H-terminated Si(001)-(2×1) except at the reaction site, reaction GeH2(g) → GeH2* (addition to dangling bonds; the Ge atom bridges the two sites) at the two atoms of one dimer (bare Ge and bare Ge), 2.36 nm² cell by r2SCAN+rVV10 (remark: this method missed its lab check on barriers; no saddle was found) -> activation energy relative to the initial point of the path 0.00 eV